DFT results

## Ge3Si in C2/m, neutral Si-on-Ge antisite defect (site 2 of 2), +0.8% biaxial strain in the (100) plane (cubic {111}), 32-atom supercell
PBEsol results
computed highest occupied to lowest unoccupied eigenvalue gap: 0.196 eV

## In2Ga4P3As3 in P3m1, substitutional Sn impurity at the In site (next to 4 As), substitution level 1/6
LDA results
remark: doubtful
net magnetic moment of the simulation cell (spin only): 0.226 μB
largest single-site spin moment (m_max): 0.038 μB